DFT results

GGA-PBEsol run on LaSeO3F in P-1, No. 2 (remark: without LO-TO splitting) finished: highest zone-center phonon frequency = 820 cm⁻¹
MACE-MPA-0 (machine-learned potential) run on La2ZnSi in P21/m (remark: without LO-TO splitting) finished: highest zone-center phonon frequency = 218 cm⁻¹
GGA-PBEsol run on VFe4Pt5 in P4/mmm (remark: without LO-TO splitting) finished: highest zone-center phonon frequency = 292 cm⁻¹
GGA-PBEsol run on Au4Sn2Bi3 in C2/m, No. 12 (remark: without LO-TO splitting) finished: highest zone-center phonon frequency = 141 cm⁻¹